First-principles data

H at an interstitial site in amorphous In-Al-Zn oxide (In:Al:Zn = 3:1:2 at. ratio), 154-atom supercell, sample 1, EF at the CBM, referenced to ½H₂; DFT-r2SCAN (remark: a learned potential made the glass; not checked against measurements; includes a lasting rearrangement of the glass); most-stable-site formation energy (charge -1, OH plus two adjacent trapped electrons) 0.30 eV